First-principles data

formula	case	method	remark	relaxation contribution to the Zn 2p3/2 chemical shift with respect to the substrate peak [eV]
hydroxyl-covered wurtzite-type ZnO(0001) bearing 5.6 bridge-bonded OH groups per square nanometer	surface Zn atom (bonded to 3 O, and to C of the adsorbate; 1.0 Å below the adsorbate-free surface's top heavy atom) beside reacted AlEt3 (split into C4H10Al (on O) and C2H5 (on Zn)), coverage 0.92 per nm²	r2SCAN ΔSCF on r2SCAN+rVV10 geometries	its lab check passed, but had no case like this; the slab has an unscreened polarization field; other products may be lower	-0.25